Relaxed structures from a DFT study of these cases:
- an O vacancy with added F near the interface of SiO2 on the polar faces of 4H-SiC (model 3)
- an O vacancy near the interface of SiO2 on the polar faces of 4H-SiC (model 3)

They can include metastable forms and reference structures, such as a clean host or a free molecule. Learned potentials proposed many of the starting structures, and made any amorphous part.

A periodic cell (C91FH8O62Si119, charge -1), relaxed in r2SCAN:
281
Lattice="11.0972 0 0 -0.4268 11.089 0 -0.2774 0.1456 26.3739" pbc="T T T"
C 4.11 4.5 0.602
C 3.273 7.486 0.575
C 0.037 0.055 0.74
C 8.033 0.796 0.654
C 5.026 1.528 0.693
C 1.955 2.186 0.746
C 10.126 3.018 0.717
C 7.122 3.764 0.671
C 1.15 5.226 0.736
C 5.508 9.651 0.662
C 9.292 5.973 0.773
C 6.307 6.711 0.752
C 0.333 8.176 0.781
C 8.51 8.978 0.802
C 2.415 10.413 0.836
Si 3.712 2.756 1.228
Si 9.77 1.268 1.26
Si 6.736 2.03 1.298
Si 0.723 3.503 1.324
Si 8.839 4.247 1.301
Si 5.84 4.984 1.294
Si 2.862 5.745 1.256
Si 8.024 7.205 1.332
Si 5.009 7.945 1.284
Si 7.176 10.188 1.345
Si 4.19 10.887 1.272
Si -0.11 6.46 1.352
Si 2.03 8.658 1.36
Si 10.226 9.448 1.392
Si 1.622 0.546 1.611
C 9.731 1.281 3.191
C 6.728 2.024 3.191
C 3.722 2.764 3.16
C 0.747 3.503 3.221
C 8.854 4.242 3.203
C 5.857 4.984 3.188
C 2.883 5.735 3.173
C -0.099 6.463 3.241
C 8.016 7.219 3.221
C 5.01 7.946 3.188
C 7.168 10.166 3.225
C 4.17 10.891 3.192
C 2.04 8.669 3.252
C 10.177 9.429 3.274
C 1.615 0.547 3.403
Si 6.304 0.3 3.838
Si 8.44 2.514 3.827
Si 5.437 3.259 3.812
Si 2.459 4.006 3.821
Si 7.576 5.478 3.828
Si 4.583 6.22 3.824
Si 6.724 8.436 3.837
Si 3.345 1.051 3.878
Si 0.312 1.797 3.898
Si 10.564 4.741 3.851
Si 1.61 6.948 3.864
Si 9.726 7.7 3.87
Si 3.744 9.172 3.853
Si 0.768 9.889 3.937
Si 8.881 10.657 3.862
C 6.306 0.298 5.735
C 8.441 2.517 5.729
C 5.446 3.26 5.715
C 2.466 4.005 5.729
C 10.576 4.745 5.749
C 7.581 5.48 5.728
C 4.59 6.221 5.724
C 6.726 8.432 5.736
C 3.333 1.049 5.767
C 0.325 1.793 5.781
C 1.614 6.956 5.76
C 9.724 7.699 5.765
C 3.743 9.177 5.751
C 0.765 9.905 5.813
C 8.873 10.652 5.758
Si 6.728 2.027 6.347
Si 5.87 4.988 6.347
Si 1.615 0.558 6.403
Si 9.717 1.29 6.381
Si 3.745 2.778 6.367
Si 0.761 3.52 6.384
Si 8.868 4.248 6.355
Si 2.891 5.726 6.374
Si -0.092 6.47 6.388
Si 8.012 7.205 6.365
Si 5.018 7.941 6.369
Si 2.045 8.674 6.409
Si 10.148 9.42 6.41
Si 7.161 10.153 6.367
Si 4.176 10.898 6.38
C 6.728 2.025 8.23
C 8.879 4.255 8.238
C 5.87 4.991 8.235
C 1.612 0.561 8.297
C 9.723 1.287 8.258
C 3.74 2.778 8.25
C 0.768 3.521 8.275
C 2.889 5.73 8.267
C -0.083 6.481 8.281
C 8.021 7.208 8.251
C 5.017 7.939 8.258
C 2.042 8.68 8.299
C 10.152 9.425 8.302
C 7.164 10.146 8.256
C 4.17 10.897 8.263
Si 7.165 3.76 8.839
Si 10.996 0.064 8.934
Si 8.016 0.788 8.864
Si 5.011 1.543 8.874
Si 2.046 2.291 8.925
Si 10.154 3.011 8.881
Si 4.16 4.495 8.892
Si 1.188 5.246 8.922
Si 9.307 5.985 8.889
Si 6.316 6.718 8.871
Si 3.314 7.444 8.927
Si 8.451 8.921 8.924
Si 5.452 9.663 8.886
Si 2.464 10.408 8.92
Si 0.336 8.201 8.953
C 8.011 0.778 10.735
C 7.174 3.763 10.702
C 6.326 6.723 10.748
C -0.107 0.073 10.844
C 5.002 1.543 10.757
C 2.05 2.3 10.833
C 10.156 3.003 10.76
C 4.154 4.498 10.784
C 1.185 5.252 10.823
C 9.328 5.991 10.775
C 3.307 7.441 10.837
C 8.463 8.913 10.837
C 5.451 9.658 10.77
C 2.461 10.415 10.813
C 0.344 8.217 10.875
Si 6.731 2.031 11.289
Si 8.892 4.257 11.331
Si 5.884 4.992 11.313
Si 1.613 0.57 11.448
Si 9.675 1.303 11.435
Si 0.744 3.529 11.433
Si 8.033 7.167 11.447
Si 5.032 7.927 11.399
Si 7.163 10.148 11.392
Si 4.178 10.899 11.396
Si 3.768 2.789 11.476
Si 2.882 5.71 11.491
Si -0.077 6.485 11.489
Si 2.058 8.707 11.504
Si 10.157 9.447 11.528
C 6.726 2.012 13.097
C 5.87 4.997 13.124
C 8.922 4.271 13.153
C 1.614 0.604 13.327
C 0.713 3.538 13.311
C 5.041 7.895 13.27
C 7.15 10.127 13.263
C 4.198 10.895 13.276
C 9.623 1.315 13.355
C -0.049 6.501 13.411
C 8.039 7.124 13.37
C 2.093 8.738 13.434
C 3.801 2.796 13.451
C 2.881 5.689 13.45
C 10.163 9.477 13.489
Si 6.329 0.347 13.772
Si 3.37 1.039 13.924
Si 0.248 1.813 13.858
Si 8.293 2.67 13.872
Si 5.657 3.313 13.898
Si 7.546 5.277 13.896
Si 4.653 6.151 13.876
Si 6.754 8.37 13.85
Si 10.518 4.779 13.958
Si 9.726 7.699 14.039
Si 3.868 9.173 13.978
Si 8.785 10.682 14.009
Si 2.394 3.925 14.064
Si 1.671 7.013 14.062
Si 0.819 10.009 14.081
C 7.168 3.739 15.117
O 6.434 0.565 15.385
O 3.436 0.862 15.543
O 0.092 1.875 15.466
O 4.924 5.954 15.476
H 9.7 7.677 15.519
O 6.732 8.285 15.472
O 10.207 4.853 15.578
O 4.252 9.152 15.605
O 8.454 10.72 15.639
O 2.056 3.633 15.685
O 1.84 7.234 15.684
O 1.03 10.264 15.721
H 7.18 3.74 16.202
Si 0.996 2.67 16.548
Si 5.577 8.756 16.508
Si 7.1 11.135 16.459
Si 2.414 0.192 16.606
Si 4.787 6.041 17.082
Si 10.516 4.927 17.21
Si 1.935 6.75 17.239
O 1.707 1.462 17.343
O 6.309 9.975 17.287
O 7.859 1.258 17.45
O -0.021 3.422 17.537
O 0.726 5.788 17.452
O 3.256 5.867 17.477
O 5.269 7.535 17.513
O 5.577 4.836 17.788
O 2.765 10.565 17.809
O 9.421 5.56 18.156
O 1.925 7.852 18.417
Si 7.585 1.658 18.974
O 7.033 3.167 19.111
Si 5.698 4.081 19.218
O 10.569 7.656 19.183
Si 2.577 10.531 19.422
O 4.44 3.105 19.542
Si 0.898 8.222 19.648
O 6.523 0.637 19.675
Si 9.55 6.428 19.713
O 7.89 6.537 19.669
O 8.995 1.52 19.755
O 1.142 9.84 19.772
O 3.817 9.611 19.926
O 3.048 0.921 20.096
O 10.347 5.127 20.429
O 5.776 5.186 20.387
O 5.806 7.84 20.556
Si 3.859 2.171 20.742
Si 6.694 6.495 20.716
O 1.328 7.655 21.129
Si 4.729 8.916 21.064
F 9.498 7.232 21.235
Si 6.277 0.561 21.289
Si 9.064 1.611 21.36
O 5.058 1.553 21.648
O 2.991 3.073 21.755
O 9.395 3.094 21.814
O 5.535 10.142 21.778
Si 10.334 4.408 21.855
O 10.161 0.607 21.981
O 7.626 1.137 21.974
O 2.707 5.704 22.096
O 3.748 8.14 22.077
O 7.167 6.272 22.26
Si 2.396 7.285 22.28
O 0.696 4.005 22.416
Si 2.272 4.234 22.61
O 9.658 5.275 23.027
O 8.724 9.651 23.249
Si 8.268 5.963 23.386
Si 9.514 11.044 23.43
O 1.989 7.593 23.87
O -0.116 11.005 24.112
O 2.665 4.192 24.207
O 8.695 7.277 24.215
Si 8.073 8.72 24.39
O 9.057 0.829 24.464
O 7.59 5.057 24.541
O 6.464 8.62 24.523
O 7.213 2.472 24.648
O 5.212 4.021 24.633
O 4.078 6.385 24.748
O 3.971 9.102 24.68
O 5.968 11.122 24.663
Si 3.169 7.72 25.025
Si 3.886 4.801 25.097
Si 7.613 1.012 25.165
Si 6.723 3.891 25.186
Si 5.395 9.681 25.174
Si 0.824 0.391 25.554
O 1.364 1.966 25.701
O 8.568 9.394 25.777
O 1.751 10.552 25.786
H 4.755 1.66 25.968
H 9.885 3.188 25.992
H 0.82 5.365 26.01
H 6.056 6.85 26.03
H 9.043 6.139 26.056
H 0.054 8.333 26.057

A periodic cell (C91FH8O62Si119, charge -1), relaxed in r2SCAN:
281
Lattice="11.0972 0 0 -0.4268 11.089 0 -0.2774 0.1456 26.3739" pbc="T T T"
C 4.109 4.489 0.591
C 0.049 0.056 0.736
C 8.041 0.795 0.665
C 5.033 1.523 0.697
C 1.965 2.184 0.747
C 10.137 3.016 0.714
C 7.125 3.764 0.658
C 1.169 5.226 0.744
C 3.323 7.473 0.668
C 5.529 9.65 0.699
C 9.308 5.969 0.775
C 6.327 6.713 0.766
C 0.356 8.173 0.784
C 8.526 8.983 0.817
C 2.427 10.409 0.834
Si 3.721 2.751 1.23
Si 9.781 1.267 1.26
Si 6.742 2.03 1.299
Si 0.734 3.501 1.325
Si 8.847 4.244 1.294
Si 5.846 4.982 1.285
Si 2.879 5.729 1.286
Si 8.044 7.205 1.336
Si 5.047 7.946 1.339
Si 4.201 10.884 1.283
Si -0.093 6.457 1.353
Si 2.049 8.656 1.379
Si 10.247 9.447 1.393
Si 7.193 10.191 1.368
Si 1.634 0.542 1.609
C 9.74 1.278 3.189
C 6.735 2.022 3.191
C 3.73 2.759 3.161
C 0.755 3.499 3.221
C 8.861 4.237 3.196
C 5.864 4.98 3.183
C 2.895 5.725 3.19
C -0.087 6.46 3.241
C 8.03 7.217 3.224
C 5.032 7.944 3.221
C 7.182 10.166 3.24
C 4.179 10.888 3.198
C 2.053 8.668 3.264
C 10.191 9.427 3.274
C 1.624 0.544 3.401
Si 6.313 0.299 3.843
Si 8.448 2.51 3.824
Si 5.445 3.256 3.811
Si 2.467 3.998 3.827
Si 10.572 4.737 3.846
Si 7.584 5.475 3.824
Si 4.596 6.213 3.834
Si 3.353 1.047 3.88
Si 0.321 1.794 3.896
Si 1.62 6.943 3.868
Si 9.739 7.697 3.87
Si 6.743 8.435 3.853
Si 3.756 9.17 3.864
Si 0.779 9.887 3.94
Si 8.894 10.655 3.865
C 6.312 0.295 5.737
C 8.447 2.512 5.724
C 5.452 3.256 5.713
C 2.471 3.998 5.729
C 10.581 4.739 5.743
C 7.587 5.476 5.722
C 4.598 6.216 5.728
C 6.736 8.43 5.742
C 3.339 1.044 5.766
C 0.331 1.787 5.776
C 1.622 6.95 5.759
C 9.731 7.696 5.761
C 3.752 9.174 5.757
C 0.772 9.902 5.812
C 8.881 10.648 5.758
Si 6.734 2.023 6.345
Si 8.872 4.243 6.348
Si 5.878 4.983 6.345
Si 1.621 0.554 6.4
Si 9.723 1.285 6.377
Si 3.752 2.772 6.365
Si 0.766 3.513 6.378
Si 2.898 5.72 6.372
Si -0.086 6.464 6.381
Si 8.02 7.2 6.363
Si 5.027 7.936 6.37
Si 2.052 8.67 6.407
Si 10.154 9.416 6.407
Si 7.169 10.15 6.369
Si 4.183 10.895 6.381
C 6.73 2.02 8.227
C 3.745 2.771 8.245
C 8.879 4.247 8.228
C 5.874 4.985 8.229
C 8.023 7.202 8.244
C 1.616 0.555 8.291
C 9.726 1.281 8.251
C 0.77 3.512 8.264
C 2.894 5.723 8.259
C -0.081 6.475 8.269
C 5.022 7.934 8.256
C 2.046 8.676 8.292
C 10.155 9.42 8.294
C 7.167 10.142 8.254
C 4.174 10.892 8.261
Si 7.165 3.754 8.835
Si 10.999 0.058 8.927
Si 8.018 0.784 8.859
Si 5.014 1.536 8.873
Si 2.05 2.284 8.916
Si 10.155 3.004 8.87
Si 4.166 4.487 8.884
Si 1.19 5.238 8.903
Si 9.307 5.977 8.873
Si 6.318 6.711 8.868
Si 3.317 7.438 8.918
Si 0.339 8.197 8.939
Si 8.454 8.916 8.917
Si 5.455 9.658 8.885
Si 2.469 10.404 8.914
C 8.009 0.773 10.727
C 10.154 2.995 10.745
C 7.167 3.758 10.698
C 9.32 5.982 10.75
C 6.324 6.715 10.744
C -0.105 0.067 10.834
C 5.002 1.535 10.757
C 2.053 2.291 10.821
C 4.158 4.486 10.772
C 1.183 5.241 10.794
C 3.308 7.433 10.822
C 8.464 8.907 10.827
C 5.45 9.652 10.768
C 2.466 10.411 10.804
C 0.345 8.213 10.852
Si 6.729 2.025 11.287
Si 8.886 4.248 11.31
Si 5.88 4.988 11.317
Si 1.616 0.562 11.439
Si 9.674 1.296 11.421
Si 0.745 3.52 11.408
Si -0.086 6.477 11.442
Si 8.032 7.159 11.433
Si 5.029 7.92 11.392
Si 7.164 10.143 11.385
Si 4.18 10.892 11.4
Si 3.768 2.78 11.473
Si 2.882 5.696 11.458
Si 2.06 8.703 11.485
Si 10.159 9.44 11.514
C 6.722 2.007 13.094
C 8.909 4.261 13.129
C 5.858 4.998 13.137
C 1.618 0.594 13.317
C 9.619 1.306 13.335
C 0.711 3.525 13.281
C -0.068 6.489 13.336
C 5.037 7.887 13.262
C 7.151 10.121 13.252
C 4.199 10.887 13.285
C 2.871 5.67 13.39
C 8.038 7.116 13.351
C 2.092 8.728 13.411
C 3.797 2.786 13.454
C 10.165 9.468 13.47
Si 6.335 0.341 13.778
Si 0.245 1.801 13.83
Si 6.755 8.363 13.83
Si 3.368 1.029 13.934
Si 8.292 2.662 13.861
Si 5.654 3.308 13.901
Si 10.518 4.771 13.892
Si 7.545 5.274 13.887
Si 4.621 6.15 13.871
Si 2.383 3.919 14.045
Si 1.644 6.981 13.953
Si 9.729 7.687 14.011
Si 3.866 9.16 13.978
Si 8.79 10.672 13.994
Si 0.818 9.999 14.07
C 7.173 3.737 15.115
O 6.47 0.571 15.389
O 0.079 1.86 15.434
O 6.748 8.286 15.448
O 10.226 4.863 15.507
O 4.767 5.975 15.491
H 9.726 7.649 15.49
O 3.431 0.85 15.556
O 1.741 7.103 15.558
O 4.255 9.126 15.609
O 8.478 10.712 15.623
O 2.026 3.641 15.671
O 1.03 10.262 15.707
H 7.183 3.731 16.2
Si 0.959 2.667 16.522
Si 5.607 8.757 16.495
Si 7.137 11.124 16.461
Si 2.394 0.191 16.617
Si 10.499 4.917 17.126
Si 4.686 6.124 17.1
Si 1.778 6.835 17.142
O 1.677 1.475 17.328
O 6.322 9.976 17.276
O 7.917 1.21 17.484
O -0.113 3.397 17.48
O 0.739 5.701 17.472
O 5.368 7.537 17.512
O 3.182 6.216 17.606
O 5.371 4.844 17.775
O 1.423 8.159 17.947
O 2.703 10.592 17.863
O 9.364 5.652 17.969
O 9.847 8.19 18.515
O 6.955 3.173 18.94
Si 7.538 1.674 18.967
Si 0.254 8.416 19.075
Si 5.669 4.115 19.188
Si 9.674 6.562 19.387
Si 2.377 10.502 19.459
O 4.414 3.174 19.624
O 6.445 0.692 19.682
O 0.89 9.838 19.681
O 8.901 1.631 19.832
O 8.158 6.913 19.993
O 0.083 7.096 20.041
O 3.56 9.528 20.021
O 2.925 0.923 20.128
O 9.928 5.055 20.289
O 6.021 5.254 20.276
O 5.704 7.85 20.54
Si 6.773 6.631 20.728
Si 3.743 2.202 20.754
Si 4.599 8.896 21.092
Si 6.163 0.586 21.29
Si 8.939 1.675 21.439
O 4.929 1.562 21.666
O 2.879 3.192 21.708
Si 10.156 4.474 21.74
O 5.41 10.156 21.739
O 10.069 0.659 21.995
O 7.505 1.137 22.013
O 9.236 3.146 21.971
F 1.146 8.28 21.98
O 2.389 5.883 22.081
O 3.705 8.12 22.196
O 0.542 4.073 22.302
O 7.084 6.445 22.326
Si 2.109 4.344 22.549
Si 2.307 7.417 22.576
O 9.597 5.515 22.848
O 8.771 9.622 23.261
Si 8.198 6.019 23.402
Si 9.51 11.053 23.43
O 2.619 4.302 24.13
O -0.112 11.047 24.096
O 1.993 7.53 24.185
O 8.647 7.269 24.318
Si 8.08 8.741 24.422
O 9.036 0.799 24.477
O 7.589 5.001 24.484
O 6.471 8.656 24.534
O 5.181 3.983 24.619
O 7.203 2.456 24.653
O 5.936 11.137 24.692
O 4.163 6.384 24.798
O 3.981 9.091 24.76
Si 3.867 4.799 25.069
Si 7.601 1.004 25.181
Si 6.699 3.871 25.171
Si 3.256 7.694 25.19
Si 5.404 9.691 25.215
Si 0.835 0.403 25.547
O 1.375 1.979 25.698
O 8.574 9.43 25.796
O 1.76 10.564 25.785
H 4.759 1.65 25.973
H 9.897 3.182 25.989
H 0.853 5.372 26.018
H 6.064 6.872 26.046
H 9.058 6.141 26.059
H 0.091 8.33 26.06

A periodic cell (C91FH8O62Si119, charge -1), relaxed in HSE06:
281
Lattice="11.0972 0 0 -0.4268 11.089 0 -0.2774 0.1456 26.3739" pbc="T T T"
C 4.125 4.498 0.621
C 3.271 7.479 0.594
C 0.042 0.095 0.733
C 8.043 0.78 0.659
C 5.026 1.534 0.721
C 10.138 3.025 0.75
C 7.138 3.755 0.684
C 5.484 9.655 0.706
C 1.977 2.224 0.824
C 1.152 5.229 0.762
C 9.29 5.975 0.792
C 6.308 6.709 0.785
C 0.326 8.186 0.773
C 8.502 8.976 0.793
C 2.393 10.439 0.811
Si 9.769 1.272 1.27
Si 6.749 2.013 1.298
Si 3.727 2.766 1.277
Si 8.848 4.248 1.32
Si 5.853 4.978 1.307
Si 2.867 5.744 1.271
Si 5.005 7.943 1.309
Si 2.022 8.676 1.343
Si 4.17 10.895 1.288
Si 0.727 3.515 1.378
Si -0.11 6.472 1.359
Si 8.025 7.213 1.35
Si 10.223 9.473 1.365
Si 7.173 10.185 1.355
Si 1.617 0.556 1.623
C 9.727 1.287 3.205
C 6.73 2.023 3.2
C 3.729 2.773 3.196
C 8.853 4.246 3.221
C 5.859 4.982 3.203
C 2.884 5.737 3.186
C -0.101 6.472 3.249
C 8.014 7.223 3.238
C 5.004 7.946 3.208
C 2.036 8.68 3.244
C 7.164 10.167 3.238
C 4.16 10.897 3.207
C 0.742 3.515 3.262
C 10.172 9.44 3.263
C 1.61 0.553 3.419
Si 6.299 0.302 3.84
Si 8.438 2.515 3.833
Si 5.443 3.259 3.825
Si 2.459 4.011 3.839
Si 7.575 5.482 3.835
Si 4.583 6.22 3.831
Si 6.72 8.439 3.843
Si 3.34 1.056 3.89
Si 0.306 1.801 3.908
Si 10.559 4.751 3.864
Si 1.608 6.957 3.858
Si 9.724 7.712 3.866
Si 3.737 9.177 3.855
Si 0.762 9.896 3.931
Si 8.877 10.661 3.861
C 6.299 0.299 5.739
C 8.436 2.519 5.736
C 5.445 3.261 5.726
C 2.462 4.009 5.741
C 7.576 5.482 5.735
C 4.586 6.221 5.73
C 6.718 8.434 5.741
C 3.327 1.052 5.777
C 0.318 1.795 5.79
C 10.569 4.751 5.759
C 1.61 6.96 5.757
C 9.719 7.706 5.763
C 3.736 9.179 5.754
C 0.758 9.907 5.812
C 8.867 10.654 5.76
Si 6.724 2.026 6.345
Si 5.866 4.989 6.345
Si 1.608 0.559 6.398
Si 9.711 1.29 6.377
Si 3.742 2.78 6.367
Si 0.755 3.522 6.381
Si 8.861 4.25 6.352
Si 2.886 5.73 6.37
Si -0.097 6.476 6.381
Si 8.007 7.208 6.358
Si 5.012 7.942 6.364
Si 2.038 8.677 6.402
Si 10.141 9.423 6.403
Si 7.155 10.154 6.362
Si 4.17 10.899 6.377
C 6.72 2.022 8.23
C 3.733 2.778 8.249
C 8.87 4.253 8.236
C 5.861 4.991 8.233
C 8.013 7.209 8.245
C 1.604 0.559 8.295
C 9.714 1.285 8.255
C 0.76 3.52 8.272
C 2.881 5.731 8.263
C -0.091 6.483 8.274
C 5.008 7.939 8.255
C 2.033 8.681 8.294
C 10.144 9.426 8.297
C 7.156 10.145 8.253
C 4.162 10.896 8.261
Si 7.154 3.758 8.827
Si 10.987 0.063 8.924
Si 8.007 0.786 8.855
Si 5.002 1.541 8.865
Si 2.039 2.288 8.913
Si 10.145 3.008 8.867
Si 4.15 4.495 8.881
Si 1.178 5.246 8.906
Si 9.299 5.986 8.872
Si 6.307 6.718 8.858
Si 3.305 7.445 8.915
Si 0.328 8.203 8.939
Si 8.442 8.921 8.912
Si 5.444 9.662 8.877
Si 2.457 10.408 8.91
C 8 0.773 10.726
C 4.99 1.54 10.749
C 10.145 2.997 10.745
C 7.158 3.759 10.689
C 6.315 6.721 10.735
C 10.98 0.071 10.835
C 2.042 2.295 10.821
C 4.141 4.495 10.774
C 1.172 5.249 10.805
C 9.316 5.989 10.756
C 3.295 7.439 10.825
C 8.453 8.91 10.826
C 5.44 9.655 10.762
C 2.453 10.412 10.805
C 0.334 8.217 10.86
Si 6.719 2.026 11.27
Si 8.877 4.252 11.296
Si 5.871 4.991 11.291
Si 1.604 0.566 11.43
Si 9.663 1.298 11.418
Si 0.735 3.523 11.402
Si 8.021 7.163 11.425
Si 5.021 7.924 11.379
Si 7.152 10.143 11.378
Si 4.17 10.897 11.384
Si 3.758 2.785 11.461
Si 2.868 5.709 11.467
Si -0.09 6.485 11.456
Si 2.047 8.704 11.485
Si 10.146 9.444 11.508
C 6.712 2.004 13.078
C 8.904 4.263 13.115
C 5.853 4.996 13.105
C 1.604 0.6 13.311
C 9.606 1.311 13.342
C 0.704 3.53 13.28
C 8.025 7.113 13.348
C 5.026 7.888 13.251
C 7.138 10.117 13.251
C 4.19 10.892 13.267
C 3.793 2.79 13.441
C 2.859 5.686 13.424
C -0.065 6.497 13.375
C 2.08 8.734 13.419
C 10.151 9.471 13.467
Si 6.324 0.342 13.765
Si 0.235 1.806 13.827
Si 8.278 2.665 13.841
Si 4.629 6.146 13.848
Si 6.739 8.357 13.827
Si 3.358 1.031 13.911
Si 5.647 3.311 13.871
Si 10.507 4.77 13.88
Si 7.533 5.272 13.861
Si 2.384 3.922 14.028
Si 1.647 7.009 14.028
Si 9.71 7.693 14.001
Si 3.856 9.168 13.953
Si 8.773 10.672 13.989
Si 0.804 10.005 14.057
C 7.16 3.74 15.083
O 6.455 0.568 15.378
O 0.087 1.877 15.437
O 6.71 8.248 15.449
O 3.416 0.841 15.531
O 10.19 4.835 15.507
O 4.848 5.938 15.455
H 9.689 7.664 15.482
O 4.237 9.141 15.58
O 8.453 10.689 15.621
O 2.044 3.642 15.656
O 1.766 7.217 15.661
O 1.004 10.258 15.699
H 7.162 3.732 16.167
Si 1.007 2.658 16.504
Si 5.558 8.736 16.475
Si 7.109 11.11 16.451
Si 2.388 0.174 16.589
Si 10.501 4.888 17.095
Si 4.704 6.038 17.053
Si 1.852 6.771 17.217
O 1.699 1.461 17.317
O 6.301 9.944 17.255
O 7.905 1.192 17.471
O -0.005 3.434 17.491
O 0.587 5.869 17.462
O 3.169 5.893 17.465
O 5.225 7.518 17.48
O 5.481 4.829 17.759
O 2.693 10.534 17.81
O 9.324 5.489 18.027
O 1.801 7.851 18.409
Si 7.606 1.659 18.976
O 7.024 3.168 18.981
Si 5.708 4.082 19.177
O 10.512 7.603 19.448
Si 2.565 10.519 19.43
Si 9.606 6.243 19.47
O 4.453 3.156 19.606
O 6.521 0.68 19.684
Si 0.904 8.2 19.735
O 8.992 1.597 19.788
O 1.147 9.81 19.836
O 3.817 9.599 19.901
O 8.15 6.678 19.99
O 3.055 0.928 20.055
O 5.954 5.224 20.283
O 10.351 5.121 20.377
O 5.856 7.867 20.503
Si 3.835 2.172 20.753
Si 6.746 6.546 20.768
Si 4.767 8.942 21.037
O 1.391 7.584 21.154
Si 6.282 0.611 21.302
Si 9.094 1.568 21.411
O 5.018 1.549 21.66
O 2.911 3.054 21.733
O 5.553 10.174 21.734
Si 10.35 4.429 21.844
O 10.068 0.418 21.905
O 9.56 3.039 21.863
O 7.587 1.274 21.968
O 2.861 5.696 22.079
O 3.81 8.152 22.058
O 7.063 6.326 22.336
Si 2.489 7.261 22.299
O 0.722 4.225 22.447
Si 2.32 4.268 22.616
O 9.569 5.456 22.792
O 8.284 9.709 23.204
F -0.501 9.442 23.258
Si 8.203 5.979 23.42
Si 9.637 10.773 23.377
O 2.047 7.533 23.866
O 0.312 0.492 24.056
O 2.731 4.198 24.195
O 8.594 7.285 24.25
O 9.074 0.645 24.429
Si 7.923 8.732 24.389
O 7.694 4.933 24.514
O 5.268 4.028 24.65
O 6.337 8.531 24.647
O 7.252 2.402 24.679
O 3.9 9.129 24.727
O 5.942 11.089 24.703
O 4.119 6.383 24.788
Si 7.678 0.917 25.137
Si 3.936 4.797 25.118
Si 3.186 7.703 25.055
Si 6.772 3.822 25.201
Si 5.338 9.68 25.227
Si 0.826 0.578 25.527
O 1.407 2.114 25.8
O 8.497 9.365 25.775
O 1.723 10.68 25.786
H 4.743 1.666 25.997
H 9.911 3.194 26.027
H 0.823 5.345 26.039
H 0.041 8.342 26.048
H 9.032 6.152 26.076
H 6.051 6.862 26.066
